DFT results

1. Ti3Fe3Ir3Ga2Ge [Imm2]: r2SCAN heat of formation -0.57 eV atom⁻¹
2. CaMo2O4 [Fd-3m]: r²SCAN+U heat of formation -2.35 eV atom⁻¹
3. NiGa3O3 [P321]: r2SCAN heat of formation -1.56 eV atom⁻¹
4. Ti2GeWN6 [Pc]: r2SCAN heat of formation -0.82 eV atom⁻¹